Calculated properties

Crystal & Case & Method & Remark & Result \\
\hline
F-covered AlN(0001), θ = 0.75 per top Al atom & recoil ejection of F from the surface, individual trajectory of fluorine recoiling perpendicularly outward from the very top of the slab, initial kinetic energy 8.022 eV, 1 F–Al bond to the surface, 0 K, 1.00 nm² cell & r2SCAN molecular dynamics & the fragment may still share charge with the slab where its flight was stopped & vertical rise Δz of F at 6.18 fs 0.54 angstrom; vertical rise Δz of F at 13.32 fs 1.07 angstrom; vertical rise Δz of F at 20.29 fs 1.51 angstrom; vertical rise Δz of F at 30.09 fs 2.04 angstrom; vertical rise Δz of F at 41.41 fs 2.58 angstrom \\
initially bare cubic TaN(100), then modified (N replaced by 3 F: 5.2 per nm²) & recoil ejection of F from the surface, 0.77 nm² slab at 0 K, outermost F with 2 bonds to substrate Ta, launched at 6.396 eV along the outward normal, single run & r2SCAN molecular dynamics & the fragment may still share charge with the slab where its flight was stopped & vertical rise Δz of F at 6.85 fs 0.54 angstrom; vertical rise Δz of F at 14.51 fs 1.07 angstrom; vertical rise Δz of F at 21.83 fs 1.51 angstrom; vertical rise Δz of F at 31.92 fs 2.04 angstrom; vertical rise Δz of F at 43.36 fs 2.58 angstrom; vertical rise Δz of F at 53.7 fs 3.02 angstrom \\